Simulation summary

D03 Fe3Be (Fm-3m) by DFT-r2SCAN → volume 10.9 Å³ per atom